AgAu2F8 (#2) | r2SCAN+rVV10 | C11 47.6 GPa | C12 22.8 GPa | C13 23.0 GPa | C22 77.5 GPa | C23 30.2 GPa | C33 75.8 GPa
Zn12Sn (I4/mmm) | DFT (r2SCAN) | C11 141 GPa | C12 47.0 GPa | C13 60.6 GPa | C33 105 GPa | C44 29.2 GPa | C66 32.1 GPa
Sc8PTe3S3 (#166) | DFT (r2SCAN) | C11 138 GPa | C12 40.6 GPa | C13 47.7 GPa | C33 129 GPa | C44 54.7 GPa | C14 -15.6 GPa
Sc4Pd2CuGa (#166) | DFT (r2SCAN) | C11 165 GPa | C12 81.8 GPa | C13 70.3 GPa | C33 173 GPa | C44 39.6 GPa | C14 -9.3 GPa